Simulation summary

Calculations on MnNa3P2 [Ibam, no. 72] with DFT (PBE) yield a ΔE_f of -0.4 eV per atom.
Calculations on LaFe4P12 [Im-3] with MACE-MPA-0 (machine-learned potential) yield a ΔE_f of -0.6 eV per atom.
With DFT (PBE), we obtain for Sn2SSe [R-3m, no. 166] a ΔE_f of -0.4 eV per atom.
Calculations on half-Heusler ZrCoSb [F-43m] with PET-OMat-S (machine-learned potential) yield a ΔE_f of -0.8 eV per atom.
Calculations on RuAuAg2 [Pmm2] with optB88-vdW yield a ΔE_f of 0.3 eV per atom.
With DFT (PBEsol), we obtain for Pb2SbNbO6 [Amm2] a ΔE_f of -1.7 eV per atom.
Calculations on Li6NBr3 [I4/m, no. 87] with DFT (PBE) yield a ΔE_f of -1.1 eV per atom.
With DFT (PBEsol), we obtain for ZnCu6Mg [P4/mmm, no. 123] a ΔE_f of -0.1 eV per atom.
Calculations on Zn3P2 [Pn-3m] with SevenNet-l3i5 (machine-learned potential) yield a ΔE_f of 0.0 eV per atom. Experimentally, Zn3P2 (P42/nmc) has a formation enthalpy of -159.1 kJ/mol, or -0.32969 eV/atom (298 K).
With PET-OMat-S (machine-learned potential), we obtain for K4Sb3 [Cmcm, no. 63] a ΔE_f of -0.4 eV per atom.
With DFT (PBE), we obtain for Al2CrB6 [R-3m, no. 166] a ΔE_f of -0.2 eV per atom.
Calculations on TaPb2BiO6 [Amm2, no. 38] with revPBE (remark: doubtful: it includes the strain energy of another functional's geometry) yield a ΔE_f of -1.6 eV per atom.
With DFT (PBEsol), we obtain for Pb2Ge5Si5 [Pm, no. 6] a ΔE_f of 0.2 eV per atom.
Calculations on tetragonal Nb5Ge3 with DFT (PBE) yield a ΔE_f of -0.5 eV per atom.
With PBE+SOC, we obtain for Ge5C3 [P3m1, no. 156] (remark: doubtful: it includes the strain energy of another functional's geometry) a ΔE_f of 0.6 eV per atom.
With MACE-MPA-0 (machine-learned potential), we obtain for AlTaO4 [C2/m] a ΔE_f of -3.1 eV per atom.
With revPBE, we obtain for GaIn2Sb3 [Imm2, no. 44] (remark: doubtful: it includes the strain energy of another functional's geometry) a ΔE_f of -0.2 eV per atom.
With DFT (PBEsol), we obtain for ZnMg2O3 [C2/m, no. 12] (ordered C2/m structure with 44% unlike-atom pairs) a ΔE_f of -2.3 eV per atom.
With DFT (PBEsol), we obtain for CdHgCu2S4 [P3m1] a ΔE_f of -0.2 eV per atom.
With MACE-MPA-0 (machine-learned potential), we obtain for NiCoTi2Si2 [Amm2, no. 38] a ΔE_f of -0.8 eV per atom.
With PET-OMAD-S+D3(BJ) (machine-learned potential), we obtain for BiSb5Te6 [P3m1] a ΔE_f of -0.1 eV per atom.
With PET-OMat-S (machine-learned potential), we obtain for GaAlMg14 [Amm2, no. 38] a ΔE_f of 0.0 eV per atom.
Calculations on PdN6H12O4 [C2/m, no. 12] with rev-vdW-DF2 (remark: doubtful: the cells may be in different spin or electronic states, so their differences needn't come from the stated change) yield a ΔE_f of -0.4 eV per atom.
With r2SCAN meta-GGA, we obtain for NbTa2C3 [Immm, no. 71] (remark: doubtful: it includes the strain energy of another functional's geometry) a ΔE_f of -0.7 eV per atom.
Calculations on Pb5C4Ge [R3m] with r²SCAN+rVV10 (remark: doubtful: it includes the strain energy of another functional's geometry) yield a ΔE_f of 1.3 eV per atom.
With DFT (PBE), we obtain for Pb2Zr2SrBa3O12 [I4mm, no. 107] (remark: doubtful: it includes the strain energy of another functional's geometry) a ΔE_f of -2.5 eV per atom.
Calculations on CdO [Fm-3m, no. 225] with DFT (PBEsol) yield a ΔE_f of -1.1 eV per atom. Measurements on it find a formation enthalpy of -258.4 kJ/mol (cubic, 298 K).
Calculations on NiCoPtSi6 [P3m1, no. 156] with DFT (PBE) (remark: doubtful: it includes the strain energy of another functional's geometry) yield a ΔE_f of -0.4 eV per atom.
Calculations on PtPdI4 [Pc, no. 7] with MACE-MPA-0 (machine-learned potential) yield a ΔE_f of -0.4 eV per atom.
Calculations on GaIn3Te4 [I-42m, no. 121] with DFT-LDA yield a ΔE_f of -0.2 eV per atom.
Calculations on NiCo4Ru5 [P4/mmm, no. 123] with RPBE (remark: doubtful: it includes the strain energy of another functional's geometry) yield a ΔE_f of 0.4 eV per atom.
Calculations on TaNi6Ir2Si3 [Pm, no. 6] with DFT (PBEsol) yield a ΔE_f of -0.5 eV per atom.